DFT results

At the r2SCAN+rVV10 level, SiH4 adsorbed on Si(100)-(2×1), with one H on each dimer atom (coverage 0.85 per nm², intact) shows a nearest nonbonded approach of adsorbate Si to surface H of 2.96 angstrom and a largest adsorption-induced change in Si-H bond length of 0.004 angstrom.